Simulation summary

PBEsol ΔSCF on r2SCAN+rVV10 geometries predicts that an N atom (bonded to 3 H, and to Zn of the surface; donating 2 H bonds to O) of intact adsorbed NH3 on hydroxylated wz-ZnO(0001) (5.6 μ-OH nm⁻²) (areal coverage of 0.92 per square nanometer) (remark: not checked against measurements; the slab has an unscreened polarization field; a bond of the surface opens) has a N 1s core-level shift with respect to N bound to 3 H atoms in gaseous NH₃ of -2.85 eV.